Computed values

formula & system & functional & remark & core-level Hf 4f7/2 binding energy (from the vacuum level of the adsorbate-free surface, calibrated to one measured line) [eV] \\
\hline
clean m-HfO2(-111) & surface Hf atom (bonded to 6 O, and to Cl of the adsorbate; 1.3 Å below the adsorbate-free surface's top heavy atom; one of 4 alike) beside reacted SiCl4 (split into Cl3Si (on Hf and O) and Cl (on Hf)), surface coverage 0.76 nm⁻² & HSE06 ΔSCF on r²SCAN+rVV10 geometries & its lab check passed, but had no case like this; its calibration, in a metal, may not carry over; other products may be lower; less sure for a transition metal in a compound & 21.67 \\
α-cristobalite SiO2(101) surface with 4.9 single silanol groups per nm² & Hf atom (in C8H22HfN3; bonded to 3 N, and to 2 O of the surface) of the adsorbed product of the step O-Hf(NEt2)3* + NH3 → O-Hf(NH2)(NEt2)2* + HNEt2 (earlier: Hf(NEt2)4 binds at O-H and loses NEt2 as HNEt2), surface coverage 0.61 nm⁻² & HSE06 ΔSCF on r²SCAN+rVV10 geometries & its lab check passed, but had no case like this; its calibration, in a metal, may not carry over; the product may have lower forms; less sure for a transition metal in a compound & 20.99 \\